Simulation summary

With DFT (r2SCAN), we obtain for La3Ag3Si2Ge (space group P-62m, No. 189) (at the lattice parameters of Gd3Ag3Si2Ge) a bulk modulus B of 118 GPa.
With hybrid DFT (HSE06), we obtain for Ag2HgSiS4 (space group Pmn21, No. 31) (ε_biax = -3% in the (001) plane) an E_onset (α = 10 μm⁻¹) of 3.278 eV, an optical reflectivity at a wavelength of 589 nm of 19.75 %, an optical constant n at 589 nm of 2.599, an extinction coefficient at 589 nm of 0.037, an optical constant n at 193 nm of 2.413 and an extinction coefficient at 193 nm of 1.273.
With DFT-PBEsol, we obtain for BaSrCd2 (space group R3m) a lowest zone-centre optic mode frequency (negative when imaginary) of 64.13 cm-1.
With rev-vdW-DF2, we obtain for InGeS3 (space group P-31m, No. 162) (remark: without LO-TO splitting) a highest-frequency Γ mode without LO–TO splitting of 370 cm-1.
With DFT-PBEsol, we obtain for CoNi4Cu3 (space group Cmm2, No. 35) a unit cell dimension a of 4.937 Å, a lattice constant b of 7.031 Å, a c of 4.938 Å, a D_calc of 9.385 g/cm³ and an average distance from each atom to its closest neighbor of 2.434 Å.
With DFT (r2SCAN), we obtain for Pt2Ni3In4 (space group P3m1, No. 156) a volume per atom of 18 Å³ per atom.
Calculations on Mg3NbIr4 (space group Cmmm, No. 65) with PBEsol+DMFT yield a largest paramagnetic-state d-shell local moment at long times of 0.000 μB, a largest unscreened (instantaneous) d-shell local moment of 1.671 μB and a quasi-particle mass in units of the bare band mass of 1.013.
With DFT-PBEsol, we obtain for Cd3Hg2Se4Te (space group R3m, No. 160) a volume per atom of 30 Å³ per atom.